disilicon dinitride oxide, recoil event initiated on the nitrogen sublattice, sinoite, lattice axes ordered c < b < a, site with 3 bonds to Si, 200-atom cell, 0 K, primary knock-on directed roughly 3° off one of its bonds, towards the atom at its other end, 3° from the nearest bond direction, 167° from the c axis, line passing 0.1 Å from the Si atom 1.7 Å ahead, single MD trajectory, recoil energy 74 eV | r2SCAN molecular dynamics | time of maximum E_pot 3.7 fs | recoil atom displacement at peak potential energy 0.93 angstrom | closest approach between any two nitrogen atoms in the cell 1.39 angstrom | minimum N–O distance reached in the cell 1.39 angstrom | minimum N–Si distance reached in the cell 0.90 angstrom | closest approach between any two oxygen atoms in the cell 2.40 angstrom
hydroxylated α-Al2O3(0001), with 15.3 bridging OH per nm², reaction O-Al(iBu)2* + H2O → O-Al(iBu)(OH)* + isobutane (co-reactant's ligand exchange; following O-H* + Al(iBu)3 → O-Al(iBu)2* + isobutane; the grafted Al is bonded to one O and one OH of the surface), 1.37 nm² cell | transition-state theory on rev-vdW-DF2//r2SCAN+rVV10 (remark: r2SCAN+rVV10 missed its lab check on barriers) | decadic logarithm of the rate of passage over the barrier (s⁻¹ per empty site) starting from gas at 1 Torr and 100 °C 0.1 | decadic logarithm of the rate of passage over the barrier (s⁻¹ per empty site) starting from gas at 1 Torr and 200 °C 0.5 | decadic logarithm of the rate of passage over the barrier (s⁻¹ per empty site) starting from gas at 1 Torr and 300 °C 0.8 | decadic logarithm of the rate of passage over the barrier (s⁻¹ per empty site) starting from gas at 1 Torr and 400 °C 1.0 | log10 of the rate constant (s⁻¹) for reaction from the adsorbed state at 100 °C 2.2 | log10 of the rate constant (s⁻¹) for reaction from the adsorbed state at 200 °C 4.3
short-circuited Ti(0001)/wurtzite Zn₀.₆₇Mg₀.₃₃O(0001)/Ti(0001) capacitor, thickness: 8 cation planes, alloy ordering: zigzag chains of the minority cation, electrodes: hcp Ti strained to the film, domain state: single | PBEsol on r2SCAN+rVV10 geometries (remark: not checked against measurements; an electrode reconstructed; an interface reacted; a band edge is near the Fermi level in r2SCAN+rVV10, so carriers may spill into the film) | normal component of the electric field within the film (negative if directed against the polarisation) 1.1 MV/cm
zinc-doped Hf₀.₅Zr₀.₅O₂ in the polar Pca2_1 phase, Zn on 3.12% of cation sites with compensating V_O on 1.56% of O sites, (111) film, +2% biaxial strain, one Zr₁₆Hf₁₅ZnO₆₃ SQS | r2SCAN+rVV10 | effective coordination number of O 3.3 | mean bond distance of O to its bonded neighbours 2.143 angstrom
V_O+NH near the interface of amorphous HfO₂ on amorphous In₂O₃, within non-crystalline HfO₂, 2.0 Å from interface no. 1 | hybrid DFT (HSE06) (remark: one site in one model; a lower state of another sort isn't counted; a lower structure may be missing; the passivant doesn't stay bonded at the defect; includes a wider rearrangement of the stack; not checked against measurements) | E_bind (>0 = bound) relative to free NH•, charge +2 before and after 2.41 eV
Ti [P63/mmc], Ag on Ti's site at the top of the slip by 1/3[-12-10] on (10-10) | PBEsol on r2SCAN geometries (remark: not checked against measurements) | E_seg at the site nearest the fault plane, negative for binding 0.032 eV | segregation energy at the lowest-energy site near the fault (negative = bound) -0.151 eV
(2×1)-reconstructed Si₀.₅Ge₀.₅(100) with each dimer atom capped by a single Cl, C atom (in C2H6Ga; bonded to 3 H and Ga; one of 2 alike) of reacted GaMe3 (split into C2H6ClGa (with Cl from the slab, on Cl) and CH3 (on Ge)), areal coverage of 0.82 per square nanometer | HSE06 ΔSCF on r2SCAN+rVV10 geometries (remark: its lab check passed, but had no case like this; one random arrangement of the alloy; other products may be lower) | C 1s BE (vs. E_vac of the adsorbate-free surface, one-point calibration to experiment) 289.12 eV
amorphous In-Ga-Zn-O (In:Ga:Zn = 4:1:1), O atom (neighbours In at 2.07 Å (which has 5 O), In at 2.14 Å (4 O), In at 2.20 Å (6 O); 2.36 Å from the defect) at an O vacancy (charge +2; the missing O was bonded to 4 In; nearest metals In at 2.2 Å, In at 2.5 Å, In at 2.5 Å, In at 2.6 Å and In at 3.1 Å), 1 eV broadening applied, energy calibrant: measured ZnO peak | LAK with a full core hole on r2SCAN geometries (remark: such values missed their lab check; a learned potential made the glass) | O K-edge onset energy (σ = 0.25 Mb) 531.26 eV | O K-edge XAS intensity-weighted average energy (IWAE, 528–548 eV) 538.12 eV | O K-edge XANES peak energy (peak 1 of 4) 533.8 eV | O K-edge photoabsorption peak location (no. 2 of 4) 536.6 eV | energy of the 3rd of 4 peaks in the O K-edge XAS spectrum 538.8 eV | oxygen K-edge absorption peak energy (4th of 4 peaks) 546.9 eV
an adlayer of NO on Al-terminated Ni2Al3(10-11), 1.21 nm² cell | RPBE//rev-vdW-DF2 (remark: not checked against measurements; the surface itself rearranges) | ΔE_ads per adsorbate (mean, 9.9 nm^-2, negative = exothermic) -2.49 eV | ΔE_ads per adsorbate (mean, 10.8 nm^-2, negative = exothermic) -2.30 eV
monoclinic zirconium(IV) oxide, hydrogen substituting for oxygen (H_O), three-coordinate oxygen site, charge state -1, defect density 1 × 10^20 cm^-3, without electron-phonon scattering, unit cell with a < b < c | PBEsol (partly with r2SCAN force constants) + T-matrix and Boltzmann transport (remark: the same calculation in r2SCAN missed its lab check on dopants that give free carriers; the defect's scattering is probably a little low; the change in the bonds probably reaches beyond the atoms calculated; the host's anharmonic force constants fit less well than usual; rough, as an atom is too loosely held to be harmonic; sensitive to a small gap between the defect's levels) | κL along a at 300 K 8.91 W/m-K | κL along b at 300 K 10.3 W/m-K | phonon thermal conductivity normal to the (001) plane at 300 K 7.99 W/m-K
tausonite (strontium titanium trioxide), rhenium substituting for titanium (Re_Ti) | hybrid DFT (HSE06) (remark: a less sure level) | luminescence band width at 300 K for capture of a hole by the defect with charge +2 0.71 eV
rhodium at the Σ17 (530)[001] symmetric tilt boundary of bcc Mo, solute swapped for a Mo atom 1.9 Å from the plane of the boundary, one per 0.87 nm² of boundary area | DFT (r2SCAN) (remark: this method missed its lab check) | energy of the segregated solute minus that of the solute on a substitutional site in bulk Mo -0.75 eV
amorphous GaZnO_x (Ga/Zn = 1/5), O atom (bonded to 1 Ga and 2 Zn; 3.72 Å from the defect) at an O vacancy (charge +2; the missing O was bonded to 1 Ga and 3 Zn; nearest metals Zn at 2.0 Å, Zn at 2.4 Å, Zn at 2.6 Å, Ga at 2.6 Å and Zn at 3.0 Å) | DFT (r2SCAN) (remark: such values missed their lab check; a learned potential made the glass) | electric quadrupole coupling constant C_Q of the O-17 nucleus 3.56 MHz | asymmetry parameter η of the electric field gradient tensor 0.40
rhombohedral lithium metaniobate [R3c], potassium substituting for niobium (K_Nb), using elemental reference phases for the atomic chemical potentials | hybrid DFT (HSE06) (remark: a hybrid suits this metal reservoir poorly; not checked against measurements) | E_form at the VBM (q = -4) 20.38 eV
amorphous GeSe₂ network, reaction Ge-Se + HCl → Ge-Cl + H-Se of one molecule with one Ge-Se bond, lowest-lying among such bonds considered | PBE0-D3(BJ) on r2SCAN+rVV10 geometries (remark: the same calculation in r2SCAN+rVV10 missed its lab check on reaction energies; a learned potential made the glass) | energy of reaction from the separated gas molecule and glass, negative when energetically favored -0.29 eV
aqueous equilibrium [Ce(H2O)9]⁴⁺ + C2H6O7P2²⁻ ⇌ [Ce(C2H6O7P2)(H2O)7]²⁺ + 2 H2O, ligand, in any protonation state: 1-hydroxyethane-1,1-diphosphonate | PBE0-D3(BJ)/SMD//B3LYP-D4 with 12 explicit outer waters (remark: the same calculation in ωB97M-V/SMD missed its lab check; the method's mean absolute error on like measurements is 3.3 log units) | log K for binding at 25 °C 15.1